Q: What does DFT-PBEsol give for gamma-TiFeH2 in #65 (remark: doubtful)?
A: The E_f is -0.40 eV/atom.

Task: estimate the DFT-PBEsol result for Al2 B6 Ni1 in #166.
Answer: E_f -0.03 eV/atom

Task: estimate the WC result for Al1 Ga1 N4 Y2 in #156 (remark: doubtful: it includes the strain energy of another functional's geometry).
Answer: E_f -1.11 eV/atom

Q: What does MACE-MPA-0 (machine-learned potential) give for Cd1 Pb1 S1 Se1 in #123?
A: The E_f is -0.49 eV/atom.

Task: estimate the DFT-PBE result for Ir1 Ni1 Si1 in #216.
Answer: E_f 0.01 eV/atom

Q: What does PBE+D3 give for Ca1 I1 Mg1 P1 in #160 (remark: doubtful: it includes the strain energy of another functional's geometry)?
A: The E_f is -1.30 eV/atom.

Task: estimate the DFT-PBE result for Ga3 In1 N3 Sb1 in #25.
Answer: E_f -0.07 eV/atom

Q: What does rev-vdW-DF2 give for Mo3 S2 Te6 W1 in #187?
A: The E_f is -0.35 eV/atom.

Task: estimate the DFT (LDA) result for AuAgO8Br2 in R3m.
Answer: E_f 0.35 eV/atom

Task: estimate the RPBE result for C2 Ge2 Si3 Zr1 in #156 (remark: doubtful: it includes the strain energy of another functional's geometry).
Answer: E_f 0.16 eV/atom

Task: estimate the SevenNet-0 (machine-learned potential) result for TiSiP2O in Cc.
Answer: E_f -1.05 eV/atom

Q: What does MACE-MPA-0+D3(BJ) (machine-learned potential) give for Br1 Cl2 K3 in #187 (P-6m2 ordering, 19% unlike pairs)?
A: The E_f is -2.09 eV/atom.

Q: What does r²SCAN+D3(BJ) give for Bi3SbTe6 in R-3m (remark: doubtful: it includes the strain energy of another functional's geometry)?
A: The E_f is -0.23 eV/atom.

Task: estimate the PET-OMat-S (machine-learned potential) result for CoCuAl3 in I4mm.
Answer: E_f -0.29 eV/atom

Task: estimate the DFT-PBE result for Ti2MoVSi4 in Pmm2.
Answer: E_f -0.39 eV/atom

Task: estimate the PET-OMAD-S (machine-learned potential) result for ordered WS0.5Se1.5 in #156 (remark: doubtful: it includes the strain energy of another functional's geometry).
Answer: E_f -0.66 eV/atom

Task: estimate the PBE+D3 result for ordered In0.5Ga0.5Te in #187.
Answer: E_f -0.45 eV/atom

Q: What does DFT-PBE give for Ba3ReH7 in P63/mmc?
A: The E_f is -0.37 eV/atom.

Task: estimate the DFT-PBE result for Al1 Ga1 O3 in #167 (remark: doubtful: it includes the strain energy of another functional's geometry).
Answer: E_f -2.23 eV/atom

Q: What does MACE-MPA-0 (machine-learned potential) give for Co2 Ni4 Pd1 Pt1 in #47?
A: The E_f is 0.00 eV/atom.

Q: What does DFT-PBE give for Hf1 Pb1 S2 Sb2 in #99?
A: The E_f is -0.49 eV/atom.

Q: What does MACE-MPA-0 (machine-learned potential) give for TiMoCo3Al3 in R-3m?
A: The E_f is -0.22 eV/atom.

Q: What does DFT-PBE give for IrCoNiSi6 in I4mm?
A: The E_f is -0.45 eV/atom.

Task: estimate the DFT-r2SCAN result for Br1 In2 P1 in #187 (remark: doubtful: it includes the strain energy of another functional's geometry).
Answer: E_f -0.30 eV/atom